Relaxed structures from a DFT study of interstitial In near the interface of amorphous HfO2 on amorphous InGaZn4O7

They can include metastable forms and reference structures, such as a clean host or a free molecule. Learned potentials proposed many of the starting structures, and made any amorphous part.

A periodic cell (Ga11Hf40In12O157Zn44, charge +2, net moment 1 μB), relaxed in r2SCAN:
264
Lattice="11 0 0 0 11 0 0 0 26.5684" pbc="T T T"
O 4.412 8.549 0.109
O 10.962 7.082 0.537
O 2.997 6.395 0.612
In 1.466 2.509 0.878
O 9.73 9.452 0.86
O 6.745 8.925 0.957
Zn 7.339 7.08 1.075
Zn 0.141 10.765 1.057
O 1.907 9.929 1.203
O 6.196 5.516 1.276
Zn 2.887 8.305 1.426
Zn 5.905 1.754 1.473
O 1.301 4.468 1.472
O 5.189 10.942 1.506
In 7.991 10.444 1.6
O 10.846 1.526 2.009
Zn 4.435 5.913 1.958
Zn 3.323 0.01 2.067
Zn 10.159 7.865 2.173
O 7.779 1.385 2.27
O 2.616 1.779 2.46
O 5.333 3.242 2.517
O 8.878 4.053 2.609
Zn 5.513 9.095 2.566
Zn 6.9 4.301 2.673
O 8.412 7.192 2.735
Ga 9.276 2.293 2.764
O 4.218 7.722 2.837
Zn 1.466 5.124 3.235
O 3.451 5.331 3.566
O 0.089 6.458 3.595
O 7.047 9.908 3.6
Zn 0.956 1.746 3.711
In 3.722 3.139 3.748
O 10.22 9.118 3.901
O 4.001 10.484 3.911
In 9.033 5.624 4.052
Zn 5.777 0.156 4.421
O 1.69 3.436 4.403
Zn 8.181 8.586 4.407
O 9.893 1.769 4.497
O 2.17 8.306 4.499
O 7.09 4.761 4.598
Ga 3.584 6.957 4.566
Ga 0.388 7.895 4.723
Zn 10.055 10.845 4.789
O 1.243 0.214 5.048
O 5.043 1.962 4.989
Ga 2.736 9.982 5.083
Zn 6.405 3.24 5.481
O 8.242 7.093 5.59
O 5.024 7.3 5.681
O 10.017 4.855 5.789
Zn 1.005 4.581 5.873
Zn 6.484 6.042 6.014
Zn 9.501 2.971 6.073
O 2.349 6.011 6.072
O 8.897 10.259 6.244
O 5.987 10.788 6.445
O 0.122 7.81 6.53
Ga 1.141 1.252 6.608
Zn 4.667 1.302 6.762
O 7.75 2.305 6.782
O 5.241 4.333 6.783
Zn 5.313 8.887 6.78
O 3.315 9.464 6.789
O 0.388 2.885 6.871
Ga 7.675 0.409 6.967
In 9.41 6.445 7.219
O 2.828 1.094 7.335
Zn 3.665 5.252 7.306
Zn 2.062 7.641 7.339
Zn 10.325 9.389 7.436
O 0.081 0.193 7.686
O 7.482 5.466 7.892
O 6.324 8.369 8.389
Ga 2.743 10.458 8.389
In 6.363 3.651 8.454
O 5.106 1.949 8.565
O 3.477 6.84 8.558
Zn 0.46 3.72 8.659
O 10.469 5.349 8.672
O 9.467 8.085 8.699
O 1.572 9.043 8.7
O 2.401 4.084 8.791
O 7.673 0.246 8.888
Zn 3.201 2.344 9.187
Ga 0.223 0.726 9.446
Zn 5.775 0.429 9.548
In 6.566 6.478 9.458
In 7.959 9.206 9.532
O 4.181 10.192 9.59
O 10.423 2.361 9.728
Zn 4.393 8.253 9.667
O 2.026 0.732 9.789
Zn 8.483 1.747 9.92
O 5.137 4.912 9.943
In 2.993 5.552 10.21
Ga 10.013 5.966 10.293
O 10.259 10.439 10.328
O 7.16 3.143 10.453
In 0.656 8.928 10.497
O 8.227 6.21 10.867
O 5.975 7.864 10.9
O 0.307 7.027 11.031
O 3.705 2.349 11.152
O 3.481 7.256 11.326
O 5.849 0.281 11.496
Zn 5.186 3.634 11.465
In 3.631 0.136 11.555
Zn 8.181 4.365 11.628
O 8.216 9.172 11.6
Zn 10.434 2.69 11.729
O 10.166 4.598 11.659
O 8.897 1.43 11.849
O 2.049 4.823 11.999
O 1.786 9.965 11.996
Zn 9.449 10.584 12.147
Zn 2.238 2.877 12.245
Ga 5.115 7.223 12.406
Zn 8.313 7.429 12.488
Zn 6.44 9.603 12.499
Zn 0.451 5.923 12.682
Zn 2.664 8.383 12.671
In 7.045 1.497 12.767
O 4.997 5.383 12.94
O 0.659 2.042 13.038
O 4.498 9.132 12.958
O 5.408 2.619 13.391
O 7.753 3.635 13.4
O 3.379 0.61 13.636
Zn 3.119 5.208 13.599
O 9.851 6.96 13.608
O 6.605 7.618 13.575
Zn 1.288 0.051 13.727
O 1.658 7.229 13.8
O 10.368 10.185 13.805
O 7.516 10.726 13.838
O 2.633 3.261 14.242
Zn 0.144 8.458 14.199
Zn 6.106 4.499 14.315
Zn 3.975 9.994 14.743
Hf 4.178 2.099 14.82
Ga 8.803 3.322 14.839
O 10.298 4.465 14.943
Hf 0.745 2.778 15.053
O 1.947 9.54 15.14
Hf 8.903 10.292 15.311
O 2.979 5.72 15.411
O 9.793 1.892 15.469
O 7.454 5.783 15.539
Hf 9.49 6.259 15.514
O 1.341 1.003 15.574
Hf 6.458 7.677 15.624
O 4.352 8.222 15.646
O 8.455 8.306 15.616
O 4.921 3.824 15.893
Hf 2.352 7.576 15.881
O 4.829 0.603 16.049
O 0.259 7.33 16.058
O 7.708 3.367 16.302
O 7.785 0.478 16.474
O 10.465 9.773 16.544
O 1.67 3.494 16.729
Hf 3.326 4.69 17.091
O 5.588 6.535 17.073
O 6.235 9.16 17.054
Hf 1.332 10.581 17.075
Hf 8.797 2.041 17.536
Hf 6.602 4.774 17.472
O 2.557 8.976 17.547
Hf 6.045 0.139 17.587
O 9.572 6.187 17.568
O 3.017 6.547 17.813
Hf 10.416 8.042 17.86
Hf 4.516 8.15 17.987
O 2.195 1.032 18.129
O 10.475 0.983 18.144
O 10.166 3.511 18.217
O 4.891 4.287 18.416
Hf 0.976 2.505 18.553
O 7.647 3.35 18.751
O 8.759 8.787 18.759
O 4.75 10.06 18.766
O 7.772 0.688 18.886
O 7.438 5.954 18.945
O 0.292 9.671 18.87
O 2.378 4.056 19.101
O 5.284 1.612 19.168
O 0.599 7.19 19.336
Hf 9.139 4.91 19.397
O 5.55 7.66 19.726
Hf 9.541 10.675 19.667
Hf 4.247 3.295 20.075
Hf 7.657 7.787 20.184
Hf 1.754 5.723 20.255
Hf 4.437 0.068 20.443
O 0.857 2.092 20.515
Hf 1.235 8.9 20.501
O 2.498 10.448 20.546
Hf 7.298 2.096 20.562
O 10.956 4.74 20.578
O 2.793 7.559 20.736
O 9.212 1.371 20.775
O 9.035 6.549 20.875
O 8.606 3.823 21.025
O 5.896 3.536 21.111
O 8.576 9.553 21.14
O 3.488 1.736 21.2
O 3.531 4.967 21.204
O 0.009 10.474 21.202
O 6.289 0.439 21.286
Hf 10.333 2.883 21.637
Hf 4.727 7.465 21.625
O 4.677 9.539 21.844
Hf 1.705 0.79 21.93
O 0.069 8.028 22.066
O 6.761 8.134 22.086
O 1.372 5.889 22.326
O 5.827 5.962 22.519
Hf 10.079 6.087 22.625
O 7.491 2.32 22.748
Hf 9.899 9.808 22.843
Hf 6.45 10.128 22.804
O 10.903 1.278 22.932
O 1.695 3.171 22.883
Hf 6.566 4.117 23.021
O 1.802 9.701 23.035
Hf 2.93 4.61 23.139
O 10.335 4.088 23.256
O 3.65 7.272 23.355
O 8.237 5.477 23.462
Hf 1.637 7.688 23.469
O 8.998 8.039 23.607
O 8.271 10.779 23.555
O 4.633 3.512 23.657
O 2.382 0.985 23.871
Hf 7.1 7.114 24.017
O 5.7 0.525 24.202
O 0.017 6.704 24.503
O 6.037 8.85 24.499
Hf 0.572 2.424 24.56
Hf 7.752 1.465 24.676
O 10.797 9.654 24.718
O 2.469 5.66 24.808
Hf 4.087 1.891 24.894
O 9.567 2.039 25.049
O 7.28 3.568 25.001
Zn 9.192 4.092 24.958
O 5.655 6.03 25.15
Hf 1.899 10.376 25.108
O 2.173 8.341 25.304
Hf 3.971 7.086 25.456
O 2.448 2.935 25.606
Hf 9.896 8.077 25.657
O 3.706 0.031 25.804
O 0.012 4.053 25.787
O 8.168 7.113 25.85
O 0.834 0.882 26.057
Hf 5.568 10.131 26.119
O 7.321 0.279 26.278
O 5.238 2.534 26.346
Zn 5.988 4.363 26.274
Hf 1.134 5.623 26.403

A periodic cell (Ga11Hf40In12O157Zn44, charge +3), relaxed in r2SCAN:
264
Lattice="11 0 0 0 11 0 0 0 26.5684" pbc="T T T"
O 4.379 8.596 0.151
O 10.944 7.114 0.552
O 2.947 6.452 0.653
In 1.533 2.485 0.848
O 6.762 8.953 0.932
O 9.717 9.494 0.865
Zn 0.178 10.766 1.049
Zn 7.33 7.096 1.115
O 6.179 5.535 1.322
Zn 5.911 1.781 1.438
O 1.305 4.443 1.476
Zn 2.858 8.342 1.477
O 5.187 10.964 1.539
O 1.853 9.934 1.555
In 7.985 10.498 1.579
O 10.89 1.557 2.006
Zn 4.429 5.998 1.97
Zn 3.342 0.03 2.15
Zn 10.172 7.925 2.169
O 7.814 1.426 2.295
O 2.658 1.83 2.478
Zn 5.533 9.123 2.538
O 5.421 3.222 2.591
O 8.918 4.105 2.638
Ga 9.322 2.342 2.735
Zn 6.944 4.341 2.69
O 8.434 7.23 2.774
O 4.238 7.771 2.892
Zn 1.486 5.138 3.223
O 3.464 5.377 3.596
O 0.132 6.486 3.633
O 7.065 9.942 3.596
Zn 0.998 1.806 3.7
In 3.758 3.188 3.741
O 10.252 9.156 3.904
O 4.031 10.553 4.005
In 9.083 5.668 4.083
Zn 5.818 0.224 4.394
O 1.739 3.476 4.447
Zn 8.2 8.612 4.385
O 9.955 1.848 4.49
O 7.14 4.832 4.63
Ga 3.624 6.985 4.617
O 2.204 8.323 4.597
Ga 0.411 7.942 4.733
Zn 10.116 10.919 4.694
O 5.067 2.034 5.036
O 1.286 0.274 5.086
Ga 2.751 10.015 5.125
Zn 6.396 3.335 5.491
O 8.299 7.168 5.651
O 5.064 7.348 5.721
O 10.09 4.918 5.831
Zn 1.091 4.652 5.905
Zn 9.562 3.033 6.064
Zn 6.551 6.114 6.051
O 2.435 6.052 6.212
O 8.97 10.4 6.174
O 6.019 10.821 6.433
Ga 1.21 1.322 6.625
O 0.128 7.913 6.557
Zn 5.354 8.949 6.748
Zn 4.688 1.315 6.763
O 7.796 2.376 6.788
Ga 7.711 0.468 6.938
O 0.454 2.946 6.915
O 5.372 4.482 6.888
O 3.292 9.495 6.864
In 9.518 6.516 7.252
O 2.875 1.151 7.429
Zn 2.056 7.738 7.385
Zn 10.276 9.533 7.37
Zn 3.753 5.315 7.512
O 0.218 0.246 7.761
O 7.711 5.496 7.963
In 6.596 3.654 8.445
O 6.307 8.341 8.381
Ga 2.688 10.465 8.437
O 5.252 2 8.524
Zn 0.564 3.77 8.692
O 10.74 5.525 8.689
O 3.435 6.941 8.718
O 7.696 0.163 8.787
O 9.488 8.332 8.782
O 1.508 9.087 8.852
O 2.497 4.218 8.953
Zn 3.367 2.46 9.188
Zn 5.778 0.366 9.412
Ga 0.332 0.887 9.485
In 6.769 6.508 9.52
Zn 4.574 8.267 9.633
O 4.199 10.21 9.606
In 7.797 9.253 9.749
O 10.56 2.501 9.829
O 2.127 0.854 9.887
O 5.487 4.936 9.888
Zn 8.567 1.34 10.231
In 2.412 5.994 10.272
In 0.018 8.941 10.322
O 7.529 3.029 10.398
Ga 10.209 5.902 10.367
O 10.087 10.903 10.394
O 8.434 6.135 10.872
O 0.616 6.991 10.95
O 6.227 8.065 10.902
O 4.122 2.312 11.046
O 6.743 0.329 11.186
Zn 4.471 4.435 11.363
O 8.967 8.898 11.52
In 3.319 10.915 11.491
Zn 8.416 4.292 11.623
O 10.454 4.529 11.639
O 3.636 7.34 11.588
In 6.113 2.251 11.817
Zn 10.672 2.584 11.817
O 1.439 9.86 11.793
O 2.616 4.644 11.958
Zn 9.447 10.636 12.305
O 9.043 1.557 12.447
Zn 2.67 2.571 12.425
Zn 8.216 7.419 12.525
Ga 5.152 7.931 12.539
Zn 2.135 8.205 12.499
O 4.757 9.748 12.604
O 0.949 1.785 12.994
Zn 6.494 10.606 12.981
O 5.235 3.816 13.099
Zn 0.116 5.55 13.126
O 3.772 0.986 13.323
O 6.489 6.927 13.37
O 8.159 4.073 13.519
O 1.413 6.878 13.74
Zn 1.026 10.783 13.679
O 6.578 1.62 13.843
Zn 2.738 5.093 13.831
O 9.523 6.624 13.844
O 10.21 9.905 13.947
Zn 6.43 5.031 13.958
Ga 8.376 2.294 14.102
O 2.314 9.374 14.261
O 7.245 9.463 14.267
O 2.775 3.156 14.386
Zn 10.721 8.048 14.425
Zn 4.086 10.248 14.539
O 10.858 4.213 14.617
Hf 4.678 2.287 14.736
O 4.569 8.113 14.692
Hf 0.898 2.501 15.06
O 9.675 1.655 15.303
Hf 9.198 5.178 15.36
O 1.253 0.575 15.536
Hf 2.601 7.746 15.451
Hf 6.492 7.796 15.541
Hf 8.797 10.187 15.463
O 2.993 5.765 15.565
O 7.204 5.83 15.596
O 4.727 0.65 15.946
O 8.109 3.612 16.119
O 4.962 3.771 16.056
O 0.669 7.983 16.149
O 8.52 8.262 16.111
O 7.56 0.534 16.35
O 1.706 3.246 16.78
O 10.239 9.962 16.795
O 5.376 6.64 17.02
O 5.925 9.147 16.982
O 9.758 5.973 17.065
O 2.939 8.973 17.059
Hf 1.295 10.318 17.141
Hf 3.252 4.643 17.228
Hf 8.716 2.021 17.334
Hf 6.55 4.725 17.391
Hf 5.862 0.107 17.605
Hf 10.164 7.928 17.572
O 10.155 3.499 18.096
O 1.957 0.786 18.206
Hf 4.474 7.972 18.2
O 10.25 1.003 18.303
O 2.947 6.361 18.316
O 7.248 2.981 18.351
O 4.838 4.348 18.495
Hf 0.849 2.384 18.588
O 7.639 5.839 18.698
O 7.597 0.452 18.816
O 0.439 9.273 18.79
O 8.758 8.675 18.901
O 4.73 9.96 18.923
O 2.274 3.922 19.148
O 0.123 6.654 19.148
O 5.133 1.55 19.173
Hf 9.501 5.122 19.21
Hf 9.361 10.601 19.601
O 5.588 7.48 19.826
Hf 4.183 3.32 20.116
Hf 1.736 5.726 20.132
Hf 7.18 2.056 20.319
Hf 7.632 7.744 20.309
O 8.592 3.69 20.443
Hf 4.373 0.063 20.533
O 0.584 2.103 20.566
Hf 1.156 8.954 20.621
O 2.408 10.479 20.625
O 2.688 7.589 20.676
O 8.949 1.169 20.806
O 10.882 4.702 20.785
O 8.916 6.435 20.942
O 5.88 3.476 21.113
O 10.836 10.455 21.094
O 3.352 1.78 21.152
O 3.482 4.973 21.219
O 8.323 9.559 21.24
O 6.18 0.552 21.389
Hf 9.933 2.779 21.637
Hf 4.667 7.425 21.707
Hf 1.587 0.899 21.898
O 4.692 9.502 21.856
O 10.924 7.973 22.064
O 6.684 8.036 22.169
O 1.361 5.91 22.334
Hf 10.139 5.927 22.507
O 5.729 5.919 22.615
O 7.826 2.564 22.676
Hf 6.552 10.082 22.734
O 1.661 3.125 22.924
O 1.574 9.667 22.94
Hf 9.88 9.904 22.898
O 10.817 1.165 23.014
Hf 6.512 4.109 23
Hf 2.854 4.597 23.162
O 10.255 3.97 23.262
O 8.232 5.513 23.449
O 3.554 7.324 23.379
Hf 1.506 7.662 23.503
O 8.263 10.923 23.544
O 4.582 3.499 23.631
O 2.497 0.909 23.741
O 8.813 8.302 23.79
Hf 7.08 7.114 24.113
O 5.703 0.609 24.209
O 10.905 6.722 24.484
O 6.022 8.913 24.506
Hf 0.443 2.492 24.564
Hf 7.715 1.518 24.68
O 2.394 5.698 24.83
O 10.78 9.687 24.75
Hf 4.072 1.876 24.863
O 7.155 3.593 24.982
Zn 9.084 4.187 24.959
Hf 1.852 10.427 24.968
O 9.493 2.101 25.174
O 5.583 6.109 25.243
O 2.135 8.425 25.291
O 2.361 2.933 25.532
Hf 3.892 7.151 25.483
Hf 9.828 8.111 25.663
O 3.645 0.035 25.817
O 10.924 4.13 25.775
O 8.171 7.007 25.91
O 0.833 0.875 26.029
Hf 5.532 10.169 26.101
O 7.264 0.367 26.308
Zn 5.89 4.402 26.29
O 5.104 2.597 26.392
Hf 1.078 5.633 26.438

A periodic cell (Ga11Hf40In12O157Zn44, charge +3), relaxed in r2SCAN:
264
Lattice="11 0 0 0 11 0 0 0 26.5684" pbc="T T T"
O 4.357 8.637 0.177
O 10.939 7.11 0.537
O 2.947 6.477 0.664
In 1.483 2.482 0.883
O 6.775 8.966 0.89
O 9.722 9.486 0.855
Zn 7.33 7.102 1.091
Zn 0.183 10.756 1.057
O 6.181 5.545 1.31
Zn 5.923 1.802 1.403
O 1.292 4.453 1.505
Zn 2.849 8.354 1.495
In 7.999 10.515 1.543
O 5.178 10.99 1.52
O 1.844 9.941 1.619
O 10.883 1.541 2.019
Zn 4.432 6.008 1.956
Zn 3.339 0.057 2.148
Zn 10.206 7.924 2.163
O 7.809 1.431 2.3
O 2.634 1.841 2.515
Zn 5.542 9.147 2.485
O 5.418 3.24 2.561
O 8.929 4.112 2.628
Ga 9.322 2.347 2.73
Zn 6.949 4.359 2.681
O 8.461 7.21 2.74
O 4.272 7.788 2.884
Zn 1.51 5.169 3.24
O 3.485 5.407 3.613
O 0.146 6.515 3.644
O 7.101 9.944 3.553
In 3.771 3.205 3.736
Zn 0.998 1.838 3.757
O 10.261 9.176 3.918
O 4.063 10.568 3.981
In 9.117 5.658 4.085
Zn 5.859 0.26 4.321
Zn 8.194 8.555 4.274
O 9.994 1.875 4.47
O 1.764 3.511 4.472
O 7.167 4.851 4.613
Ga 3.688 7.03 4.596
O 2.223 8.321 4.579
Zn 10.173 10.937 4.686
Ga 0.423 7.966 4.758
O 5.088 2.048 5.017
Ga 2.784 10.012 5.09
O 1.338 0.296 5.198
Zn 6.411 3.359 5.489
O 8.357 7.198 5.623
O 5.128 7.375 5.7
Zn 1.113 4.662 5.929
O 10.131 4.937 5.85
Zn 9.618 3.045 6.049
Zn 6.608 6.131 6.062
O 2.461 6.045 6.279
O 6.136 10.83 6.332
O 9.259 10.681 6.356
O 0.163 7.954 6.585
Zn 4.742 1.266 6.732
Zn 5.485 8.976 6.696
Ga 1.317 1.322 6.757
O 7.851 2.439 6.76
O 3.399 9.487 6.792
Ga 7.757 0.531 6.923
O 5.447 4.531 6.877
O 0.476 2.905 6.953
In 9.55 6.572 7.277
Zn 3.817 5.287 7.523
Zn 2.074 7.597 7.467
Zn 10.392 9.597 7.469
O 2.987 1.151 7.573
O 7.725 5.604 7.943
O 0.696 0.15 8.093
Ga 2.699 10.334 8.299
O 5.359 2.054 8.389
In 6.691 3.701 8.427
O 6.41 8.44 8.383
Zn 0.701 3.811 8.696
O 10.763 5.511 8.688
O 7.748 0.265 8.76
O 3.632 6.896 8.801
O 9.53 8.432 8.811
O 2.641 4.207 8.919
O 1.674 8.903 8.907
Zn 3.585 2.492 9.226
In 6.788 6.553 9.544
Zn 4.678 8.393 9.486
Zn 5.793 0.601 9.6
Zn 8.987 1.491 9.606
O 4.168 10.304 9.556
Ga 0.676 0.932 9.822
O 10.701 2.503 9.819
In 7.798 9.376 9.845
O 5.688 4.855 10.018
O 7.863 3.01 10.165
In 0.074 8.926 10.328
In 2.67 5.911 10.383
Ga 10.357 5.922 10.399
O 10.24 10.969 10.447
O 2.318 1.419 10.453
O 8.548 6.249 10.824
O 0.788 6.974 10.923
O 6.112 8.043 10.894
O 4.903 2.029 11.004
O 6.929 10.98 11.2
Zn 4.719 3.994 11.415
Zn 8.42 4.432 11.454
O 9.062 8.879 11.525
In 3.473 10.899 11.506
O 10.477 4.556 11.697
O 1.544 9.871 11.711
In 6.854 2.078 11.823
O 2.755 4.363 11.841
Zn 10.448 2.608 11.878
O 3.605 7.067 11.956
Zn 2.405 2.466 12.342
Zn 9.374 10.682 12.258
Zn 2.088 8.169 12.491
O 8.885 1.557 12.574
Zn 8.293 7.436 12.568
Ga 5.146 7.87 12.582
O 4.741 9.7 12.688
O 0.703 1.734 13.029
Zn 6.445 10.568 13.065
O 7.808 3.875 13.165
O 3.57 1.018 13.271
Zn 0.139 5.474 13.27
O 4.975 3.989 13.374
O 6.562 6.961 13.391
Zn 1.033 10.761 13.632
Zn 3.17 4.931 13.715
O 1.269 6.933 13.777
O 6.477 1.573 13.876
Zn 6.439 5.068 13.914
O 10.195 9.902 13.894
O 9.478 6.557 13.957
Ga 8.276 2.372 14.298
O 2.278 9.327 14.265
O 7.247 9.425 14.315
O 2.612 3.089 14.391
Zn 10.693 8.063 14.439
Hf 4.555 2.245 14.647
Zn 4.04 10.153 14.614
O 10.627 4.122 14.658
O 4.563 8.064 14.742
Hf 0.79 2.454 15.06
O 9.626 1.516 15.35
Hf 2.543 7.658 15.425
Hf 8.809 10.22 15.418
O 1.269 0.556 15.514
O 2.951 5.682 15.461
Hf 9.196 5.265 15.553
O 7.19 5.778 15.631
Hf 6.493 7.785 15.568
O 4.657 0.576 15.898
O 8.087 3.509 15.916
O 4.811 3.64 16.127
O 8.553 8.242 16.128
O 0.653 7.93 16.202
O 7.494 0.498 16.331
O 10.271 9.977 16.708
O 1.554 3.265 16.789
O 5.331 6.612 17.019
O 2.911 8.948 17.042
O 5.909 9.116 16.999
Hf 1.321 10.34 17.113
Hf 3.154 4.565 17.152
Hf 8.656 1.96 17.332
O 9.819 6.009 17.263
Hf 6.388 4.683 17.388
Hf 5.806 0.083 17.559
Hf 10.16 8.029 17.602
O 10.039 3.493 18.045
O 1.908 0.845 18.182
O 2.875 6.316 18.218
Hf 4.408 7.938 18.196
O 10.178 1.015 18.314
O 7.182 2.976 18.28
O 4.731 4.354 18.514
Hf 0.766 2.402 18.594
O 7.527 5.752 18.663
O 7.562 0.464 18.79
O 0.293 9.489 18.772
O 8.688 8.715 18.891
O 4.674 9.944 18.886
O 2.215 3.892 19.149
O 5.082 1.537 19.167
Hf 9.339 5.051 19.239
O 0.309 7.04 19.365
Hf 9.352 10.602 19.607
O 5.584 7.505 19.814
Hf 4.107 3.282 20.112
Hf 1.765 5.75 20.079
Hf 7.105 2.01 20.292
Hf 7.591 7.799 20.327
O 8.523 3.635 20.424
Hf 4.294 0.017 20.499
Hf 1.044 8.807 20.505
O 2.343 10.377 20.537
O 0.532 2.076 20.586
O 2.761 7.617 20.563
O 10.848 4.743 20.685
O 8.885 1.137 20.823
O 8.886 6.445 20.871
O 3.267 1.715 21.144
O 5.824 3.443 21.096
O 10.822 10.406 21.109
O 3.479 5.008 21.166
O 8.303 9.559 21.251
O 6.121 0.527 21.364
Hf 9.882 2.724 21.657
Hf 4.626 7.451 21.681
Hf 1.526 0.76 21.845
O 4.632 9.512 21.871
O 10.85 8.017 22.104
O 6.641 8.058 22.176
O 1.342 5.999 22.274
Hf 10.142 5.931 22.44
O 5.675 5.923 22.606
O 7.796 2.56 22.67
Hf 6.48 10.112 22.763
O 1.619 9.704 22.948
Hf 9.812 9.909 22.894
O 10.784 1.184 22.982
O 1.693 3.311 23.017
Hf 6.492 4.121 22.962
Hf 2.914 4.742 23.145
O 10.236 3.99 23.208
O 3.492 7.289 23.347
O 8.207 5.549 23.369
Hf 1.448 7.715 23.517
O 8.209 10.946 23.543
O 4.577 3.528 23.628
O 2.35 1.011 23.749
O 8.733 8.35 23.827
Hf 7.045 7.109 24.102
O 5.67 0.602 24.198
Hf 0.499 2.503 24.529
O 10.861 6.721 24.46
O 5.931 8.894 24.51
Hf 7.704 1.56 24.675
O 10.777 9.646 24.712
Hf 4.023 1.923 24.849
O 7.164 3.646 24.95
Zn 9.104 4.204 24.921
O 2.381 5.734 24.858
Hf 1.823 10.456 24.96
O 9.494 2.124 25.115
O 5.543 6.129 25.241
O 2.13 8.455 25.293
Hf 3.872 7.204 25.481
O 2.369 2.922 25.621
Hf 9.798 8.093 25.651
O 3.62 0.058 25.774
O 10.942 4.124 25.754
O 8.159 6.953 25.888
O 0.796 0.869 26.037
Hf 5.509 10.198 26.081
O 7.244 0.401 26.301
O 5.134 2.601 26.342
Zn 5.89 4.426 26.265
Hf 1.078 5.622 26.452
